Simulation summary

Bi₅O₁₂Ru₂ (#12)
functional: r2SCAN+rVV10
maximum local magnetic moment: 1.23 μB
μ_0M_s: 0.00 T
lowest energy among non-FM spin configurations, referenced to FM: -83 meV per magnetic atom

Hf4Co2In5 (P2/m)
functional: r²SCAN
maximum local magnetic moment: 0.92 μB
μ_0M_s: 0.00 T
absolute spin polarisation at the Fermi level: 0.00 %
lowest energy among non-FM spin configurations, referenced to FM: -25 meV per magnetic atom

In₃₁MoS₃₂Te₁₆ (#8)
functional: r2SCAN+rVV10
remark: the magnetic order is undecided
maximum local magnetic moment: 1.75 μB
μ_0M_s: 0.01 T
lowest energy among non-FM spin configurations, referenced to FM: 0.0 meV per magnetic atom

AlFeNb (#38)
functional: r²SCAN
maximum local magnetic moment: 2.42 μB
μ_0M_s: 0.26 T
absolute spin polarisation at the Fermi level: 24 %
lowest energy among non-FM spin configurations, referenced to FM: -37 meV per magnetic atom

Mg₉O₂₄V₁₀ (#2)
functional: r2SCAN+U
maximum local magnetic moment: 1.56 μB
μ_0M_s: 0.00 T
lowest energy among non-FM spin configurations, referenced to FM: -24 meV per magnetic atom

AsCoMn (#62)
functional: r²SCAN
maximum local magnetic moment: 3.69 μB
μ_0M_s: 0.90 T
absolute spin polarisation at the Fermi level: 7 %
lowest energy among non-FM spin configurations, referenced to FM: 31 meV per magnetic atom

kotoite-type B₂Ni₃O₆
functional: r2SCAN+U
maximum local magnetic moment: 1.71 μB
μ_0M_s: 0.00 T
lowest energy among non-FM spin configurations, referenced to FM: -5 meV per magnetic atom

F₄NiSn (#2)
functional: r2SCAN+U
maximum local magnetic moment: 1.75 μB
μ_0M_s: 0.00 T
lowest energy among non-FM spin configurations, referenced to FM: -12 meV per magnetic atom

Bi₂Ge₂La₅ (#64)
functional: r2SCAN+rVV10
remark: the magnetic order is undecided
maximum local magnetic moment: 0.10 μB
μ_0M_s: 0.03 T
absolute spin polarisation at the Fermi level: 34 %
lowest energy among non-FM spin configurations, referenced to FM: 1 meV per magnetic atom

B₃NbNi (#63)
functional: r²SCAN
remark: the magnetic order is undecided
maximum local magnetic moment: 0.16 μB
μ_0M_s: 0.05 T
lowest energy among non-FM spin configurations, referenced to FM: 3 meV per magnetic atom

CuHfMnS₄ (#74)
functional: r²SCAN
remark: the magnetic order is undecided
maximum local magnetic moment: 3.76 μB
μ_0M_s: 0.00 T
absolute spin polarisation at the Fermi level: 0.00 %
lowest energy among non-FM spin configurations, referenced to FM: -2 meV per magnetic atom

Tl2Ba2Ca3Cu4O12 (I4/mmm)
functional: r²SCAN
maximum local magnetic moment: 0.45 μB
μ_0M_s: 0.00 T
absolute spin polarisation at the Fermi level: 0.00 %
lowest energy among non-FM spin configurations, referenced to FM: -33 meV per magnetic atom

CrIn₃O₆ (#206)
functional: r²SCAN
maximum local magnetic moment: 2.49 μB
μ_0M_s: 0.00 T
lowest energy among non-FM spin configurations, referenced to FM: -3 meV per magnetic atom

Ag₃Mn₂ (#83)
functional: r²SCAN
maximum local magnetic moment: 4.27 μB
μ_0M_s: 0.00 T
absolute spin polarisation at the Fermi level: 0.00 %
lowest energy among non-FM spin configurations, referenced to FM: -46 meV per magnetic atom

Ba₃O₇Ru₂ (#139)
functional: r2SCAN+U
remark: the magnetic order is undecided
maximum local magnetic moment: 1.08 μB
μ_0M_s: 0.27 T
absolute spin polarisation at the Fermi level: 96 %
lowest energy among non-FM spin configurations, referenced to FM: 1 meV per magnetic atom

Co₄NiZr₅ (#12)
functional: r²SCAN
maximum local magnetic moment: 0.98 μB
μ_0M_s: 0.00 T
absolute spin polarisation at the Fermi level: 0.00 %
lowest energy among non-FM spin configurations, referenced to FM: -38 meV per magnetic atom

Ga₁₅MoSi₈Te₈ (#5)
functional: r2SCAN+rVV10
maximum local magnetic moment: 0.64 μB
μ_0M_s: 0.00 T
lowest energy among non-FM spin configurations, referenced to FM: -1 meV per magnetic atom

CaO₅SiV (#15)
functional: HSE06
maximum local magnetic moment: 0.77 μB
μ_0M_s: 0.00 T
lowest energy among non-FM spin configurations, referenced to FM: -1 meV per magnetic atom

B₂CeNiO₆ (#148)
functional: r2SCAN+U
maximum local magnetic moment: 1.72 μB
μ_0M_s: 0.00 T
lowest energy among non-FM spin configurations, referenced to FM: -1 meV per magnetic atom

GdCrTeO6 (P-31c)
functional: r2SCAN+U
maximum local magnetic moment: 6.88 μB
μ_0M_s: 0.00 T
lowest energy among non-FM spin configurations, referenced to FM: -3 meV per magnetic atom

Re3Fe13 (Amm2)
functional: r²SCAN
maximum local magnetic moment: 2.77 μB
μ_0M_s: 1.90 T
absolute spin polarisation at the Fermi level: 32 %
lowest energy among non-FM spin configurations, referenced to FM: 67 meV per magnetic atom

BaPd2O4 (I41/a)
functional: r²SCAN
maximum local magnetic moment: 0.44 μB
μ_0M_s: 0.23 T
absolute spin polarisation at the Fermi level: 91 %
lowest energy among non-FM spin configurations, referenced to FM: 8 meV per magnetic atom

Ba₇O₃₂Sr₈V (#1)
functional: r2SCAN0
remark: the magnetic order is undecided
maximum local magnetic moment: 0.85 μB
μ_0M_s: 0.02 T

MnFeSi (P3m1)
functional: r²SCAN
remark: the magnetic order is undecided
maximum local magnetic moment: 2.66 μB
μ_0M_s: 0.36 T
absolute spin polarisation at the Fermi level: 99 %